compound & symmetry & theory & remark & excess enthalpy over a mechanical mixture of C2/m TaSnSe4 and C2/m VSnSe4 [meV per atom] \\
\hline
Se8Sn2TaV & P-1 & HISS & doubtful: it includes the strain energy of another functional's geometry & -72.73 \\